Simulation summary

Calculations on the point defect N<sub>O</sub> (site 2 of 8) in ordered Cd<sub>0.5</sub>Zn<sub>0.5</sub>O (space group P3m1, #156) (4.17% N) with HSE06 yield a calculated widest gap near the Fermi level of 0.422 eV, a calculated gap between filled and empty levels of 0.422 eV, a net spin moment of the cell of 1 μB and a largest spin moment on one atom of 0.492 μB.
With r2SCAN, we obtain for the AgAsO<sub>2</sub> (001) surface (space group C2, #5) (18.9 Å film) (remark: doubtful: it includes the strain energy of another functional's geometry) a surface energy of 0.4 J/m2.
Calculations on the ordered PdSi<sub>0.5</sub>Ge<sub>0.5</sub> (010) surface (space group Pmc2<sub>1</sub>, #26) (18.5 Å film) with SevenNet-0 (machine-learned potential) yield a surface energy of 1.2 J/m2.
With PBE, we obtain for the tetragonal moly disilicide (110) surface (11.4 Å film) a surface energy of 2.1 J/m2.
Calculations on K<sub>2</sub>MnTe<sub>2</sub> (space group C2/c, #15) with PBE yield a largest spin moment on one atom of 4.210 μB.
With SevenNet-l3i5 (machine-learned potential), we obtain for the PtPdTe<sub>4</sub> (001) surface (space group P2<sub>1</sub>/c, #14) (9.9 Å film) a surface energy of 0.1 J/m2.
Calculations on HfOs (space group Pm-3m, #221) with PW91 yield a density of states within about 0.2 eV of the Fermi level of 0.147 states/eV per atom.
With PBE, we obtain for a (11-20) slab of aluminium nitride (about 8 Å thick, with Sc for the outermost Al) an electron affinity of 1.8 eV.